Simulation summary

In2PBi in I-42d, (1 1 0) surface, 6.7 Å thin film | HISS+SOC | computed direct gap Eg,dir 0.908 eV
MgTi3O6 in R-3, (11-20) surface, 10.3 Å thin film | HSE | average nearest-neighbor distance 1.910 angstrom | vertical distance between the film's topmost and bottommost nuclei 9.684 angstrom | min. internuclear distance 1.710 angstrom
ScHfIrRh in F-43m, ruthenium atom occupying a rhodium lattice site, 1 out of 8 | HSE | energy of substitution 0.27 eV
Mg3CdTi4N8 in P1 | optB88-vdW | electron effective mass m* 1.15 m_0
NbSe2 in P6_3/mmc, ruthenium atom occupying a niobium lattice site (site 2 of 2), 1 out of 16 | GFN1-xTB (tight binding) (remark: doubtful: it relaxed to a cell whose proportions differ from the given one's by over 8%) | near-Fermi-level density of states (DOS, window half-width ≈ 0.4 eV) 0.912 states/eV per atom
Li2ZrCoCu2Al3 in Amm2 | r²SCAN+rVV10 | near-Fermi-level density of states (DOS, window half-width ≈ 0.4 eV) 0.511 states/eV per atom
orthorhombic perovskite CdSnO3, (1 0 0) surface, 11.2 Å thin film | WC | E_vac − E_CBM 5.49 eV
MnNi2, (001) slab, t_film ≈ 11 Å, surface ∥ parent {100}_cubic, outermost Mn → Pd | GGA-PBEsol | total magnetic moment per atom 0.92 μ_B/atom
H3GaNF3 in C2, Zn substituting for Ga, 1 in 6 | GGA-PBEsol (remark: doubtful: it relaxed to a cell whose proportions differ from the given one's by over 8%) | computed largest spacing between adjacent energy levels near the Fermi level 4.672 eV | computed ε(lowest unoccupied) − ε(highest occupied) 0.450 eV
RbBr2Cl in Cm | GGA-PBEsol | enthalpy of formation -1.12 eV/atom
MgMoF6 in C2/m | CHGNet 0.3.0+D3(BJ) (machine-learned potential) | atomic volume 13.2 Å³/atom
Ca4N2BrI in R-3m | HISS+SOC | computed band gap 3.64 eV
Mg2TaPt3 in P4/mmm, (1 1 0) surface, 8.1 Å thin film | HISS | computed band gap 0.00 eV
Sn2Si4C5Ge in P2, neutral silicon interstitial, 24-atom supercell | DFT-LDA | computed ε(lowest unoccupied) − ε(highest occupied) 0.084 eV
HfZrSSe3 in Cm | r²SCAN+D3(BJ) (remark: doubtful) | electron effective mass m* 0.56 m_0
Ti4WRu3 in P4/mmm | PET-MAD-S 1.6 (machine-learned potential) | shear modulus (VRH average) 84.71 GPa | VRH-averaged elastic modulus E 217.8 GPa | C11 332.4 GPa | C12 96.95 GPa | C13 78.04 GPa | C33 352.7 GPa
KBS2 in R-3c, Rb substituting for K, 1 in 6 | HSE | energy of substitution 0.00 eV
CaYAgS3 in P2_1/m | PET-MAD-S 1.6 (machine-learned potential) | enthalpy of formation -1.82 eV/atom
Pb2HgF6 in Immm, (0 0 1) surface, 12.2 Å thin film | HSE | computed direct gap Eg,dir 4.507 eV
InGaWO6 in P-421m, neutral W vacancy, 36-atom cell, from the pure elements | HSE (remark: doubtful: it includes the strain energy of another functional's geometry) | formation energy E_f 17.27 eV
HfPt4Se9Te in P3m1, neutral platinum vacancy (site 2 of 4), pure-element reservoirs, 45-atom supercell | r²SCAN+D3(BJ) | formation energy E_f 3.37 eV
ScCrS3 in R-3, hafnium atom occupying a scandium lattice site, 1 out of 6 | optB88-vdW | total spin magnetic moment of the cell 19 μB | maximum site-projected spin moment 3.106 μB
Ba2Ag2Sn, (010) slab, roughly 13 angstroms thick, using the ordered phase's crystallographic axes, outermost silver atoms replaced by gold | r²SCAN | WF 2.78 eV
MgInVCl6 in P312 | optB88-vdW | near-Fermi-level density of states (DOS, window half-width ≈ 0.2 eV) 0.666 states/eV per atom | spin polarisation of the electronic states near the Fermi level 99.91 % | maximum site-projected spin moment 2.047 μB